LDA run on Rb₂Sb₂SSe₃ [P1, triclinic] finished: electron effective mass = 0.37 electron masses
HSE06 run on Ta₃PtB₄ [Pmmm, orthorhombic] (remark: doubtful: it includes the strain energy of another functional's geometry) finished: formation energy = -0.8 eV per atom
PET-OMat-S (machine-learned potential) run on Mg₂Sc₂MoWO₈ [C2/m, monoclinic], -0.75% strain applied along the [010] axis (remark: not the ground state; doubtful: it relaxed to a cell whose proportions differ from the given one's by over 8%) finished: volume = 12 Å³ per atom
N12 run on AgCu [P4/mmm, tetragonal] finished: formation energy = 0.1 eV per atom